Calculated properties

1. ordered CdS0.5Se0.5 [Pmn2_1]: DFT-r2SCAN mean atomic volume 27.1 Å^3/atom
2. ordered Rb1.5Li0.5O [Pn-3m]: MACE-MPA-0 (machine-learned potential) heat of formation -0.94 eV atom⁻¹
3. PdPtSi [P-62m]: DFT (LDA) heat of formation -0.77 eV atom⁻¹
4. ordered ScTeCl0.5I0.5 [P3m1]: DFT (LDA) calculated VBM–CBM gap 0.77 eV
5. Mn2AlP2 [Cmmm]: DFT-PBE (remark: doubtful) magnetic moment 0.87 μB/atom
6. hcp Nb [P63/mmc]: revTPSS density of states within about 0.2 eV of the Fermi energy 1.389 states/eV per atom
7. ordered Ba0.5Sr0.5ZrO3 [P4/mmm]: DFT-PBE mean atomic volume 14.9 Å^3/atom
8. WReSe4 [P-6m2], at 1 GPa: PBE+D3(BJ) lattice parameter along the a axis 3.252 Å, theoretical density 9.886 g/cm^3, average nearest-neighbor distance 2.528 Å, shortest W–neighbor distance in the first coordination shell 2.532 Å, first-shell W bond distance (max.) 2.532 Å, volume strain εV -2.245 %
9. FeSi [P2_13], on the lattice of RuSi: DFT-PBEsol magnetic moment 0.51 μB/atom [experiment: unstrained FeSi (phase not stated): saturation moment per atom = 0.1 μB (5 K, disordered alloy, per Fe atom, magnetisation measurements)]
10. Cu2CdSn [P-6m2], +1.2% biaxial strain in the (11-20) plane: DFT-PBE lattice parameter along the a axis 4.220 Å, lattice parameter c 5.063 Å, theoretical density 7.743 g/cm^3, average nearest-neighbor distance 2.626 Å, shortest Sn–neighbor distance in the first coordination shell 2.727 Å, first-shell Sn bond distance (max.) 2.728 Å
11. SbAsN2, freestanding sheet, +0.75% biaxial strain in its plane: DFT-PBE ionization potential 4.87 eV
12. CdI2-type HfSe2, +3% biaxial strain in the (0001) plane, other dimensions held: DFT (LDA) elastic strain energy 19.57 meV atom⁻¹, mean in-plane stress σ∥ (positive = tensile) 4.221 GPa
13. L12 Ni3Fe [Pm-3m]: DFT-PBE density of states within about 0.2 eV of the Fermi energy 0.733 states/eV per atom, electron spin polarization in an energy window around EF -57.77 %, max. atomic spin moment ms 2.864 μB [experiment: ordered moment = 2.97 μB (Cu3Au type, for Fe, ordered, neutron diffraction)]
14. Sn5Ge11 [Pmm2]: DFT-PBEsol first-shell Sn bond distance (max.) 2.661 Å
15. Zr2Si2SO7 [Cm]: SCAN mean atomic volume 12.3 Å^3/atom
16. KNbCl6 [F-43m]: DFT (LDA) mean atomic volume 26.8 Å^3/atom
17. WSeTe [R3m]: PBE+D3(BJ) theoretical density 9.836 g/cm^3, average nearest-neighbor distance 2.601 Å, lattice parameter along the a axis 3.390 Å, lattice parameter c 19.87 Å, mean bond length between the W site and its 6 nearest neighbours 2.629 Å
18. wurtzite GaSb: DFT-PBE mean atomic volume 30.0 Å^3/atom
19. MgNb2O5 [Cmcm]: DFT-PBEsol density of states within about 0.4 eV of the Fermi energy 0.354 states/eV per atom
20. GaB4N3As2 [R3m]: DFT-PBE density of states within about 0.2 eV of the Fermi energy 0.046 states/eV per atom
21. Ti5CoAl10 [P4mm]: DFT-r2SCAN heat of formation -0.44 eV atom⁻¹
22. InGa4AlP6 [R3], -2% biaxial strain in the (0001) plane: DFT-PBEsol (remark: without LO-TO splitting) highest optical phonon frequency at Γ 457 cm^-1
23. ZnTiCO [R3m], +0.5% biaxial strain in the (10-10) plane: PET-OMat-S (machine-learned potential) (remark: without LO-TO splitting) highest optical phonon frequency at Γ 737 cm^-1
24. cotunnite SrF2, +1.2% shear strain between [001] and [010]: DFT-PBE elastic strain energy 0.041 meV atom⁻¹, stress in shear 0.071 GPa
25. LiAgO [I4/mmm], started as I4/mmm: DFT (LDA) calculated Eg (direct) 1.655 eV
26. LaRh3B [Pm-3m]: DFT-PBEsol density of states within about 0.2 eV of the Fermi energy 0.716 states/eV per atom
27. ordered Sn0.25Si0.75 [P2_1/m]: DFT (LDA) calculated VBM–CBM gap 0.00 eV
28. ZnIn [Pmma]: vdW-DF-cx density of states within about 0.2 eV of the Fermi energy 0.392 states/eV per atom, ⟨vF⟩ 11.74 10⁵ m/s
29. Ga3PAs2 [P3m1], P3m1 order with 33% unlike pairs: PET-MAD-S 1.6+D3(BJ) (machine-learned potential) ΔE vs. P63mc order -0.144 meV atom⁻¹
30. ZrMoSiGe [P4/mmm]: PET-OMAD-S (machine-learned potential) minimum optical phonon frequency ω_min at the Γ point (imaginary modes negative) 42.01 cm^-1
31. ordered Na0.5Li0.5ScTe2 [P4/mmm]: PET-OMAD-S (machine-learned potential) (remark: without LO-TO splitting) highest optical phonon frequency at Γ 262 cm^-1
32. Nb2SnO6 [P-3m1]: SevenNet-0 (machine-learned potential) elastic constant C44 65.29 GPa, Poisson's ratio (Hill) 0.313, longitudinal acoustic velocity (polycrystalline average) 6.033 km s⁻¹, transverse sound velocity vt of the polycrystalline aggregate 3.149 km s⁻¹, Debye temperature from elastic constants 459.2 K